We ran DD-r2SCAN + one-dimensional multiphonon theory with HSE06 coupling on P on N's site next to interstitial F in wurtzite GaN (P63mc) (net spin 1 μB at charge +2 and 0 μB at charge +1, in a metastable form at charge +1) (remark: it has rearranged away from the named sites; one charge is never the lowest (negative U); other routes probably dominate; depends on where the coupling is taken; such values missed their lab check badly, and real capture can be far faster) and found that its direct multiphonon capture cross-section at 300 K (electron capture at charge +2) is 1.6e-20 cm².
When the point defect Fe_C in cubic diamond (carbon) (1 × 10²⁰ cm⁻³ defects in the +1 charge state, 1 unpaired electron each, excluding scattering by free carriers) is calculated with r2SCAN + T-matrix and Boltzmann transport (remark: this method missed its lab check on dopants that give free carriers; leaves out scattering by the defect's spin or reorientation), the reduction of the lattice thermal conductivity at 300 K is 74 % and the added thermal resistivity at 300 K is 1.2 m K/kW.
When an O atom (bonded to 1 In and 2 Ga; 3.50 Å from the defect) at an O vacancy (charge +2; the missing O was bonded to 1 Ga and 2 Zn; nearest metals Ga at 2.2 Å, Zn at 2.4 Å, Zn at 2.6 Å, Ga at 3.2 Å and Ga at 3.5 Å) in a-InGaZnO (In:Ga:Zn = 1:4:1) is calculated with HSE06 on r2SCAN geometries (remark: such values missed their lab check; a learned potential made the glass; includes a lasting rearrangement of the glass), the quadrupole coupling C_Q of ¹⁷O is 5.25 MHz.
When the cleavage of the Si–Si bond in the Si cluster model SiH(SiH3)2-SiH3 by HF in water (direct mechanism with no adduct intermediate, 2 additional explicit waters, etchant concentration 1 mol/L) is calculated with DLPNO-CCSD(T)/CBS//B3LYP-D4 plus ωB97M-V/SMD solvation (remark: this method missed its lab check), the Gibbs energy barrier at 25 °C (largest rise from the reactants or any minimum reached first) is 154.6 kJ/mol and the log10 of the Eyring rate per bond in s⁻¹ (25 °C, 1 mol/L of etchant) is -14.3.
When Be/Sn co-doped rocksalt GaN with 4.17% Be and 4.17% Sn on the cation sites (fully relaxed Ga44Be2Sn2N48 supercell, one special quasi-random structure) is calculated with DFT-PBEsol (remark: not checked against measurements), the lattice constant a is 4.242 Å.
We ran rev-vdW-DF2 on a 6-atom Sn cluster on bare β-Si3N4(0001) (unreacted with the surface) (remark: the same calculation in r2SCAN+rVV10 missed its lab check; the surface is metastable, as it has a lower form) and found that its energy of the heaped or upright form less the flat-lying form is 1.82 eV.
We ran r2SCAN ΔSCF on an O atom (neighbours In at 2.11 Å (which has 6 O), In at 2.11 Å (5 O), In at 2.20 Å (6 O)) in In-Zn-O in the amorphous phase (In:Zn at. ratio 2:1) (pristine, quenched model 4) (remark: not checked against measurements; a learned potential made the glass) and found that its core-level O 1s binding-energy shift (relative to its element's mean in the defect-free film) is 0.03 eV.
We ran DFT-HSE06 on Bi on Al's site in α-Al2O3 (R-3c) (net spin 0 μB at charge 0 and 1 μB at charge -1) and found that its mass-weighted displacement ΔQ between the charge states (0/-1) is 3.68 amu^½ Å and its largest displacement of an atom between the charge states (0/-1) is 0.23 Å.
We ran DFT-r2SCAN on an In atom (bonded to 6 O; 2.65 Å from the defect) at an O vacancy (charge +2; the missing O was bonded to 1 In, 1 Ga and 2 Zn; nearest metals Ga at 2.3 Å, Zn at 2.3 Å, Zn at 2.5 Å, In at 2.6 Å and Zn at 3.1 Å) in a-InGaZnO (In:Ga:Zn = 3:2:1) (remark: not checked against measurements; a learned potential made the glass; without the cell's charged background, about 0.2 eV higher per unit of positive charge; with the core hole its sign may differ) and found that its initial-state In 1s binding-energy shift (relative to its element's mean in the defect-free film) is 0.34 eV and its initial-state In 1s binding-energy shift (relative to the same atom without the defect) is 0.35 eV.
We ran DFT-HSE06 on interstitial O near the interface of SiO2 on 4H-SiC(11-20) (0.8 Å into the amorphous SiO2 from interface 1, bonded to 2 Si at charge +1, bonded to 2 Si at charge -2) (remark: one site in one model; its rebonding leaves an atom further out short of a bond; the defect moves or rebonds away from this site; not converged with the cell's size; its depth differs with its charge; this method missed its lab check) and found that its vertical level above valence band of 4H-SiC (charge -1 to -2) is 2.10 eV, its relaxation energy after the vertical transition (charge -1 to -2) is 0.44 eV and its mass-weighted displacement ΔQ between the charge states (-1/-2) is 1.7 amu^½ Å.
We ran rev-vdW-DF2 on an ordered monolayer of the alcohol C4H10O (R-OH → RO* + ½ H2, R = butyl) on bare Rh(111) (4.6 molecules per nm², 2 per cell) and found that its number of gauche bonds in the tails is 0 per cell, its mean number of bonds to the surface is 2.5 per molecule and its mean bond length from the molecule's O to the surface's Rh is 2.14 Å.
We ran B3LYP-D4/C-PCM on the first transition state in the aqueous cleavage of the Si-O bond of Si(CH3)2-O in the ring Si(CH3)2O(SiH2O) (a cluster model of a low-k organosilicate) by F⁻ (3 further explicit waters, etchant at 1 mol/L, associative path; at this point: Si-F forms) and found that its Si-O distance (bond to the leaving group) is 1.744 Å, its magnitude of the imaginary frequency is 77 cm-1, its Si-F distance (forming bond) is 2.705 Å and its angle between the forming bond and the bond to the leaving group is 163 degrees.
When the reaction H2S(g) → SH* + H* (dissociative adsorption; SH goes to the In atom and H to the P atom) at two bonded surface atoms (bare In and bare P) on (111)A-oriented InP with a clean 2×2 surface (lateral cell area of 1.80 nm²) is calculated with r2SCAN+rVV10, the zero-point correction to the activation barrier (from the adsorbed state) is -0.09 eV, the zero-point correction to the transition-state energy (relative to the separated reactants) is -0.03 eV, the zero-point correction to the adsorption energy before reaction is 0.06 eV and the zero-point correction to the reaction energy (from the separated reactants to the product) is 0.05 eV.
When Ti(CH3)Cl3* + H* → TiCl3* + CH4* on Al-terminated Al3Ti(110) is calculated with RPBE//rev-vdW-DF2 (remark: the barrier may be far too high, as the path may not begin at the reactant's lowest pose), the activation barrier from the separately adsorbed reactants is 0.74 eV.
We ran PBEsol ΔSCF on HSE06 geometries on an O atom (bonded to 1 Si at 1.61 Å and 1 Al at 1.75 Å with an angle of 118°; 2.4 Å from the defect's centre; 0.4 Å into the amorphous SiO2 from the interface) at an O vacancy with added H (charge -1; 1.4 Å into the amorphous Al2O3 from the interface) in a stack of amorphous SiO2 capped with amorphous Al2O3 (remark: atoms' shifts narrowly missed their lab check; one small model of the interface; includes a wider rearrangement of the stack) and found that its core-level O 1s binding-energy shift (relative to the same atom without the defect) is -0.51 eV, its initial-state part of the O 1s shift (relative to the same atom without the defect) is -0.48 eV and its final-state (screening) part of the O 1s shift (relative to the same atom without the defect) is -0.03 eV.
When a Ga atom (bonded to 4 O; 3.50 Å from the defect) at interstitial H (charge +1; as a hydroxyl; nearest metals Ga at 2.4 Å, Ga at 2.5 Å, In at 2.7 Å, Ga at 2.9 Å and Ga at 3.0 Å) in a-InGaZnO (In:Ga:Zn = 2:3:1) is calculated with LAK on r2SCAN geometries (remark: such values missed their lab check; a learned potential made the glass), the quadrupole coupling C_Q of ⁷¹Ga is 8.6 MHz.
When a C atom (in C6H16NSi; bonded to 3 H and Si; one of 2 alike) of the adsorbed product of the step O-H* + SiMe3(NEt2) → O-SiMe2(NEt2)* + CH4 on a-SiO2 (4.1 OH/nm²) (adsorbate coverage of 0.69 per nm²) is calculated with r2SCAN ΔSCF on r2SCAN+rVV10 geometries (remark: not checked against measurements; one small patch, and a learned potential made the glass; the surface is metastable, as it has a lower form; the product may have lower forms), the core-level C 1s binding-energy shift (relative to C bonded to 3 H and Si in gaseous SiMe3(NEt2)) is 0.18 eV.
We ran DD-r2SCAN on a Li_Be-V_O pair in wurtzite beryllium oxide (energetically preferred configuration in each charge state) (remark: not checked against measurements) and found that its relaxation volume (charge 0) is 4.1 Å³, its slope of the formation energy with tensile biaxial strain in the (001) plane (charge 0) is -107 meV/%, its slope of the formation energy with tensile strain under uniaxial stress along [100] (charge 0, minimum over orientations) is -49 meV/% and its slope of the formation energy with tensile strain under uniaxial stress along [100] (charge 0, maximum over orientations) is -36 meV/%.
When SiH3CH3/C54-TiSi2(111) (Si termination, Ti precoverage 17.6 nm⁻²) (lateral cell area: 1.36 nm²) is calculated with optB88-vdW//rev-vdW-DF2 (remark: the same calculation in rev-vdW-DF2 missed its lab check on clean surfaces; the program warned about an electronic state; an adsorbed state may be short-lived; it may split as it lands), the adsorption energy (negative if bound) is -2.12 eV.
When vacancy-assisted Bi migration in vanadium nitride (VN) (#187) (on the N sublattice, in a pair with one N vacancy) is calculated with RPBE on r2SCAN geometries (remark: not checked against measurements; a structure wasn't relaxed in its final electronic state), the solute-vacancy binding energy (positive if they attract) is 0.94 eV.
We ran r2SCAN ΔSCF on r2SCAN+rVV10 geometries on a C atom (in C6H14N; bonded to H, N and 2 C; one of 2 alike) of the adsorbed product of the step SiH3(NiPr2) → SiH3* + NiPr2* on clean GaAs(110) slab (adsorbate coverage of 0.74 per nm²) (remark: its lab check passed, but had no case like this; the product may have lower forms) and found that its core-level C 1s binding energy (from the vacuum level of the adsorbate-free surface, calibrated to one measured line) is 289.79 eV.
When near-interface Ga_Al in an a-Al2O3/a-InGa3Zn2O8 stack (0.2 Å into the amorphous InGa3Zn2O8 from interface 1, at a site bonded to 5 O, Fermi level at the VBM of amorphous InGa3Zn2O8, against α-Ga and fcc Al) is calculated with DFT-HSE06 (remark: one site in one model; a hybrid's energy for a metal is a doubtful reference; not checked against measurements), the formation energy (charge 0) is 2.98 eV.
We ran ωB97M-V//r2SCAN+rVV10 on the reaction Sn(SCH3)3* + F* → Sn vacancy + SnF(SCH3)3(g) at a top Sn atom (originally bonded to 5 O and 1 F) on fluorine-terminated rutile SnO2(110) at 9.3 F nm⁻² (A = 1.29 nm² per surface cell) (remark: not checked against measurements; a state may be metastable; sensitive to the slab's thickness) and found that its desorption energy of the etch product is 3.63 eV.
When an Al atom (bonded to 3 C, and to O of the surface) of intact adsorbed AlEt3 on bare monoclinic ZrO2(-111) (coverage 0.75 per nm²) is calculated with PBEsol ΔSCF on r2SCAN+rVV10 geometries (remark: not checked against measurements), the core-level Al 2p3/2 binding-energy shift (relative to Al bonded to 3 C in gaseous AlEt3) is -1.76 eV.
We ran DFT-HSE06 on the point defect Au_In in InAlP2 (#115) (using elemental reference phases for the atomic chemical potentials) (remark: not checked against measurements) and found that its formation energy with Fermi level in mid gap is 1.96 eV, its most stable charge with Fermi level in mid gap is -1 e, its formation energy with Fermi level at valence band top (charge +1) is 2.24 eV, its formation energy with Fermi level at valence band top (charge 0) is 2.47 eV, its formation energy with Fermi level at valence band top (charge -1) is 3.09 eV and its formation energy with Fermi level at valence band top (charge -2) is 4.32 eV.
We ran rev-vdW-DF2//r2SCAN+rVV10 on SiMe3(NHSiMe3) adsorbed on Si(111), with one Cl on each top Si atom (molecularly adsorbed at 0.87 per nm²) (remark: not checked against measurements) and found that its adsorption energy (negative if bound) is -0.44 eV.
When AlH(CH3) adsorbed on Al/Ni-terminated NiAl(110) precovered with 1.2 iPr-amd per nm² (1.64 nm² cell, iPr-amd: N,N'-diisopropylacetamidinate) is calculated with optB88-vdW//rev-vdW-DF2 (remark: the same calculation in rev-vdW-DF2 missed its lab check on clean surfaces), the formation energy (against Al(s) and CH4(g)) is -0.68 eV.
We ran DFT (LDA) on antipolar orthorhombic (Pbca) ZrO2 with Y on 6.25% of the cation sites and Nb on 6.25% of the cation sites (clamped to the polar phase's (001) plane at +2% biaxial strain, in its own lowest orientation, one quasi-random Zr28Y2Nb2O64 cell) (remark: not checked against measurements) and found that its shortest edge of the pseudocubic cell is 4.909 Å, its middle edge of the pseudocubic cell is 5.124 Å and its longest edge of the pseudocubic cell is 5.321 Å.
When a F_O-Hf_Ge pair in α-quartz germanium dioxide (#152) (charge 0, spin 1/2, about C1 symmetry, nucleus: F with 1 Hf at 1.97 Å, part of the defect, 2.41 Å from the atom with the most spin) is calculated with DFT-HSE06 (remark: this charge is never the stable one), the net spin on the atom (in its Voronoi cell) is 0.110 electrons, the net s spin on the atom (in its PAW sphere) is 0.005 electrons and the net p spin on the atom (in its PAW sphere) is 0.073 electrons.
When the point defect Sc_Y in cubic yttrium oxide (charge +1, spin 1/2, on the Y site with 6 O at a mean 2.28 Å, about C1 symmetry, nucleus: Y with 6 O at 2.16 to 2.64 Å, 2.64 Å from the atom with the most spin) is calculated with DD-PBE0 on HSE06 geometries, the net spin on the atom (in its Voronoi cell) is 0.000 electrons.
We ran harmonic transition-state theory on RPBE//rev-vdW-DF2 on the reaction Sc(MeCp)3* → Sc(MeCp)2* + (MeCp)* on Al/Sc-terminated Al3Sc(111) precovered with 6.9 CH3 per nm² (2.03 nm² cell) (remark: only an estimate, as no saddle converged; may be too fast, as any rise to the separated fragments isn't counted; the reactant is unbound in this method, so this means little) and found that its log10 of the forward rate constant in s⁻¹ (200 °C) is -18.2, its log10 of the forward rate constant in s⁻¹ (300 °C) is -12.9 and its log10 of the forward rate constant in s⁻¹ (400 °C) is -9.1.
We ran DFT-r2SCAN on near-interfacial V_N (F added) in Si3N4/Si(001) (at a depth of 2.1 Å in amorphous Si3N4 from interface 1) (remark: one site in one model; includes a wider rearrangement of the stack; not checked against measurements) and found that its binding energy (positive if bound) relative to a free F atom (charge -1 before and after) is 6.73 eV.